Simulation summary

crystal; case; functional; remark; Ta 4f core-level binding energy shift relative to substitutional Ta on the Hf site in charge state +1 [eV]
baddeleyite-type hafnium oxide; complex formed by a substitutional Ta impurity at the Hf site and a substitutional Si impurity at the Hf site, charge +1, atom: Ta with 7 O at 1.96 to 2.24 Å, part of the defect; HSE06 ΔSCF on r²SCAN geometries; "such values missed their lab check, which had only other elements; the frozen core may make Ta's shifts 10 to 20% too large"; -0.40